- Rb2Pt3S4 [Fmmm]: GW (G₀W₀@PBE) theoretical Eg 2.36 eV
- In7AlAs8 [Pmmm]: OFR2 theoretical Eg 0.00 eV
- Ga2Al3AsSb4 [Cm], under uniaxial strain of -2% in the [010] direction: DFT-HSE06 theoretical Eg 1.10 eV
- Hf2ZrGe2 [P4/mbm], in the Hf2VGe2 lattice: DFT-r2SCAN theoretical Eg 0.00 eV
- Mn2CoAl [F-43m], (110) biaxial strain, ε∥ = +1.5%, ε⊥ = 0: DFT-HSE06 theoretical Eg 0.00 eV
- moganite (silica) [C2/c], biaxially strained by +0.8% in the (010) plane: DFT-HSE06 theoretical Eg 7.72 eV; vs observed: unstrained SiO2 (phase not stated): band gap = 8.95 eV
- Ni4HfSi3 [Cmm2]: DFT-r2SCAN theoretical Eg 0.00 eV
- Tl2AsGeH [P2_1/m]: r2SCAN+rVV10 theoretical Eg 0.00 eV
- Ga3BP4 [I-42m], at 3 GPa: PBEsol+D3(BJ) theoretical Eg 1.10 eV
- CdMnSSe [Pmm2], spins alternating (010) planes: DFT-HSE06 theoretical Eg 2.10 eV
- MgHf2Pt4Zn [R-3m], under uniaxial strain of +2.4% in the [0001] direction: DFT-PBEsol theoretical Eg 0.00 eV
- Ta3W6Mo2 [C2/m]: DFT (LDA) theoretical Eg 0.00 eV
- Cs3KRb2O6 [Imm2]: DFT-HSE06 theoretical Eg 3.16 eV
- Sb8SeS5Te6 [Pm]: r2SCAN+D3(BJ) theoretical Eg 0.25 eV
- AgNi3Cu2 [P-3m1]: MVS theoretical Eg 0.00 eV
- AgCd2AlSe4 [Cm], under uniaxial strain of +3% in the [100] direction: AM05 theoretical Eg 0.19 eV
- Mg2ZnAl [Amm2]: DFT-r2SCAN theoretical Eg 0.00 eV
- Ni5Cu3In4 [P3m1], at 16 GPa: DFT-PBEsol theoretical Eg 0.00 eV
- Cu3TaS3Te [R3m], +2% uniaxial strain along [1-100], other dimensions held: B3LYP theoretical Eg 2.91 eV
- Ru6CoAg [Pm-3]: DFT-r2SCAN theoretical Eg 0.00 eV
- Au5CoCu4Bi2 [Cm]: DFT-r2SCAN (remark: not the ground state) theoretical Eg 0.00 eV
- SnReS4 [C2/m], pressure: 4 GPa: r2SCAN+rVV10 theoretical Eg 0.00 eV
- Ga6In2N [Fm-3m]: DFT-HSE06 theoretical Eg 0.00 eV
- LaZnGa3 [I-4m2], sheared by +5.4% between the [100] and [001] axes: DFT-r2SCAN theoretical Eg 0.00 eV
- MgHg3S2Se2 [R-3m]: DFT-HSE06 theoretical Eg 0.00 eV
- Sr4Ni3PdIn4 [Pm], biaxially strained by +1% in the (010) plane: DFT-PBEsol theoretical Eg 0.00 eV
- WNiRu [Cmmm]: SG4 theoretical Eg 0.00 eV
- TaV3Pt4 [Pmm2]: MS0 theoretical Eg 0.00 eV
- Nb2Co3Ge [P6_3/mmc]: DFT-HSE06 theoretical Eg 0.00 eV
- CsRbOsO4 [I-4], ordered, space group I-4, 100% unlike pairs: DFT-HSE06 theoretical Eg 2.53 eV
- AgCN [R3m], +1% biaxial strain in the (11-20) plane: DFT (LDA) (remark: doubtful: it relaxed to a cell whose proportions differ from the given one's by over 8%) theoretical Eg 2.41 eV
- W2Ru5Cu [Amm2]: DFT-HSE06 theoretical Eg 0.00 eV